Calculated properties

r²SCAN+D3(BJ) gives In5P2AsSb2 [Cm] (remark: doubtful: it includes the strain energy of another functional's geometry) a heat of formation of -0.27 eV atom⁻¹.